Calculated properties

θ-Al2O3, O-site N (N_O), charge 0, spin 1/2, on the O site with 3 Al at a mean 1.79 Å, about Cs symmetry, nucleus: Al with 3 O at 1.75 to 1.79 Å and 1 N at 1.82 Å, 1.82 Å from the atom with the most spin, mean of 2 alike by r²SCAN on HSE06 geometries (remark: the isotropic part lacks core polarization) => ²⁷Al Fermi contact coupling A_iso -36.6 MHz, b(²⁷Al) = (A∥ − A_iso)/2 -0.70 MHz